Computed values

PBEsol ΔSCF on r2SCAN+rVV10 geometries run on (2×1)-reconstructed Si(100) surface with each dimer atom capped by one H, Al atom (in AlCl2; bonded to 2 Cl, and to Si of the surface) of the adsorbed product of the step Si-H* + AlCl3 → Si-AlCl2* + HCl, areal coverage of 0.85 per square nanometer (remark: not checked against measurements; the product may have lower forms) finished: EB(Al 2p3/2) − EB(Al 2p3/2 of Al bonded to 3 Cl in gas-phase AlCl₃) = -3.22 eV
r2SCAN ΔSCF on r2SCAN+rVV10 geometries run on clean α-Al₂O₃(0001) slab, surface Al atom (bonded to 3 O, and to As of the adsorbate; 0.2 Å above the adsorbate-free surface's top heavy atom) beside intact adsorbed AsH3, areal coverage of 0.73 per square nanometer (remark: its lab check passed, but had no case like this) finished: Al 2p3/2 binding energy shift relative to the substrate peak = -0.19 eV, initial-state Al 2p3/2 chemical shift referenced to the substrate signal = -0.41 eV, final-state contribution to the Al 2p3/2 core-level shift relative to the substrate peak = 0.22 eV
PBEsol ΔSCF on r2SCAN+rVV10 geometries run on β-Si3N4(0001) with 6.0 NH2 and 6.0 NH per nm², Al atom (bonded to H and 2 C, and to N of the surface) of intact adsorbed AlHMe2, coverage 0.67 per nm² (remark: not checked against measurements) finished: core-level Al 2p3/2 binding-energy shift (relative to Al bonded to H and 2 C in gaseous AlHMe2) = -3.54 eV
RPBE ΔSCF on r2SCAN+rVV10 geometries run on clean RuAl(110), surface Al atom (bonded to 6 Ru and 4 Al, and to Cl of the adsorbate; 0.1 Å below the adsorbate-free surface's top heavy atom; one of 3 alike) beside reacted Si2Cl6 (split into Cl3Si2 (on Ru) and 3 × Cl (on Al and Ru)), areal coverage of 1.00 per square nanometer (remark: its lab check passed, but had no case like this; other products may be lower) finished: Al 2p3/2 binding energy shift relative to the substrate peak = 0.60 eV
HSE06 ΔSCF on r2SCAN+rVV10 geometries run on AlN(10-10), with one F on each top Al and one H on each top N, surface Al atom (bonded to F and 3 N; 1.6 Å below the surface's top heavy atom; one of 6 alike) (remark: its lab check passed, but had no case like this) finished: Al 2p3/2 binding energy shift relative to the substrate peak = 0.30 eV
PBEsol ΔSCF on r2SCAN+rVV10 geometries run on clean Ru(0001), Al atom (bonded to 3 Cl, and to 3 Ru of the surface) of intact adsorbed AlCl3, areal coverage of 0.99 per square nanometer (remark: not checked against measurements; at best metastable, as a reacted form is lower) finished: Al 2p3/2 CLS relative to Al coordinated to 3 Cl in an isolated AlCl₃ molecule, with the pre-adsorption surface work function added = -3.80 eV
HSE06 ΔSCF on r2SCAN+rVV10 geometries run on CH₃-functionalized a-SiO₂ with 4.1 Si-CH₃ sites per nm², Al atom (in C2H6Al; bonded to 2 C, and to O of the surface) of reacted AlMe3 (split into C2H6Al (on O) and CH3 (on Si)), areal coverage of 0.69 per square nanometer (remark: not checked against measurements; one small patch, and a learned potential made the glass; other products may be lower) finished: Al 2p3/2 binding energy shift relative to Al bonded to 3 C in gas-phase trimethylaluminum = -0.08 eV
r2SCAN ΔSCF on r2SCAN+rVV10 geometries run on clean amorphous InGaZnO₄, Al atom (in CH3Al; bonded to C, and to 2 O of the surface) of the adsorbed product of the step AlMe2* → AlMe* + Me* (earlier: AlMe3 monomer dissociates at its bond to Me), areal coverage of 0.86 per square nanometer (remark: not checked against measurements; one small patch, and a learned potential made the glass; the product may have lower forms) finished: Al 2p3/2 binding energy shift relative to Al bonded to 3 C in gas-phase trimethylaluminum = 0.20 eV, initial-state part of the Al 2p3/2 shift (relative to Al bonded to 3 C in gaseous AlMe3) = 1.27 eV, final-state (screening) part of the Al 2p3/2 shift (relative to Al bonded to 3 C in gaseous AlMe3) = -1.07 eV
r2SCAN ΔSCF on r2SCAN+rVV10 geometries run on clean NiAl(110), surface Al atom (bonded to 6 Ni and 3 Al, and to Cl of the adsorbate; 0.2 Å above the adsorbate-free surface's top heavy atom) beside reacted GaCl3 (split into Cl2Ga (on Al and Ni) and Cl (on Al and Ni)), areal coverage of 1.08 per square nanometer (remark: its lab check passed, but had no case like this; other products may be lower) finished: Al 2p3/2 binding energy shift relative to the substrate peak = 0.51 eV, initial-state Al 2p3/2 chemical shift referenced to the substrate signal = 0.62 eV, final-state contribution to the Al 2p3/2 core-level shift relative to the substrate peak = -0.11 eV
RPBE ΔSCF on r2SCAN+rVV10 geometries run on clean C54-TiSi₂(001), Al atom (bonded to 3 Cl, and to 2 Si and 2 Ti of the surface) of intact adsorbed AlCl3, areal coverage of 0.64 per square nanometer (remark: not checked against measurements; the thin slab distorts; the surface is metastable, as it has a lower form; at best metastable, as a reacted form is lower; a bond of the surface opens) finished: Al 2p3/2 CLS relative to Al coordinated to 3 Cl in an isolated AlCl₃ molecule, with the pre-adsorption surface work function added = -4.45 eV
r2SCAN ΔSCF on r2SCAN+rVV10 geometries run on gaseous tris(diethylamido)aluminium (Al(NEt2)3), Al atom (bonded to 3 N), isolated molecule (remark: its lab check passed, but lacked some of these elements) finished: EB(Al 2p3/2) − EB(Al 2p3/2 of Al bonded to 3 Cl in gas-phase AlCl₃) = -4.15 eV, Al 2p3/2 XPS shift due to initial-state effects, relative to Al with 3 bonded Cl neighbors in AlCl₃ vapor = -3.67 eV, final-state contribution to the Al 2p3/2 core-level shift relative to Al bonded to 3 Cl in gas-phase AlCl₃ = -0.48 eV
r2SCAN ΔSCF on r2SCAN+rVV10 geometries run on gaseous trimethoxoaluminium (Al(OMe)3), Al atom (bonded to 3 O), isolated gas-phase molecule (remark: its lab check passed, but lacked some of these elements) finished: EB(Al 2p3/2) − EB(Al 2p3/2 of Al bonded to 3 Cl in gas-phase AlCl₃) = -2.39 eV, Al 2p3/2 XPS shift due to initial-state effects, relative to Al with 3 bonded Cl neighbors in AlCl₃ vapor = -2.79 eV, final-state contribution to the Al 2p3/2 core-level shift relative to Al bonded to 3 Cl in gas-phase AlCl₃ = 0.40 eV
PBEsol ΔSCF on r2SCAN+rVV10 geometries run on TiN(111) with a mixed O/OH termination (O:OH = 2:1) filling all sites of the next N layer, Al atom (bonded to 2 C and Cl, and to O of the surface) of intact adsorbed AlMe2Cl, areal coverage of 1.08 per square nanometer (remark: not checked against measurements; an idealized termination) finished: vacuum-referenced Al 2p3/2 BE shift (adsorbate-free substrate's work function added) from the vapor-phase Me2AlCl value for Al with bonds to 2 C and Cl = -3.38 eV
r2SCAN ΔSCF on r2SCAN+rVV10 geometries run on gaseous tris(acetylacetonato)aluminium (Al(acac)3), Al atom (bonded to 6 O), isolated gas-phase molecule (remark: its lab check passed, but lacked some of these elements) finished: EB(Al 2p3/2) − EB(Al 2p3/2 of Al bonded to 3 Cl in gas-phase AlCl₃) = -3.48 eV, Al 2p3/2 XPS shift due to initial-state effects, relative to Al with 3 bonded Cl neighbors in AlCl₃ vapor = -3.33 eV, final-state contribution to the Al 2p3/2 core-level shift relative to Al bonded to 3 Cl in gas-phase AlCl₃ = -0.15 eV
r2SCAN ΔSCF on r2SCAN+rVV10 geometries run on bare W(110), Al atom (in C4H10AlO; bonded to O and C, and to 2 W of the surface) of reacted AlMe2(OiPr) (split into C4H10AlO (on W) and CH3 (on W)), coverage 0.88 per nm² (remark: not checked against measurements; other products may be lower) finished: core-level Al 2p3/2 binding-energy shift (relative to Al bonded to O and 2 C in gaseous AlMe2(OiPr), after adding the adsorbate-free surface's work function) = -1.94 eV, initial-state part of the Al 2p3/2 shift (relative to Al bonded to O and 2 C in gaseous AlMe2(OiPr), after adding the adsorbate-free surface's work function) = 1.34 eV, final-state (screening) part of the Al 2p3/2 shift (relative to Al bonded to O and 2 C in gaseous AlMe2(OiPr), after adding the adsorbate-free surface's work function) = -3.28 eV
r2SCAN ΔSCF on r2SCAN+rVV10 geometries run on clean monoclinic HfO₂(1̄11) surface, Al atom (bonded to 2 C and Cl, and to O of the surface) of intact adsorbed AlMe2Cl, areal coverage of 0.76 per square nanometer (remark: not checked against measurements) finished: ΔBE(Al 2p3/2) vs. Al bonded to 2 C and Cl in AlMe2Cl(g) = -2.01 eV, initial-state part of the Al 2p3/2 shift (relative to Al bonded to 2 C and Cl in gaseous AlMe2Cl) = -0.64 eV, final-state (screening) part of the Al 2p3/2 shift (relative to Al bonded to 2 C and Cl in gaseous AlMe2Cl) = -1.37 eV